Computed values

Within rVV10, TaMo3Se6Te2 (P2/m, #10) is found to have an E_form of -0.34 eV/atom. Within LDA, Cs2TeI4 (I4/mmm) is found to have a calculated band gap of 1.31 eV.